B2GP-PLYP-D3(BJ)//ωB97X-D3(BJ) predicts that the reaction Nb(O)H2(g) + e⁻ → NbH2(g) + O⁻(g) (remark: not checked against measurements) has a thermodynamic energy threshold E_thr at 0 K of 6.61 eV.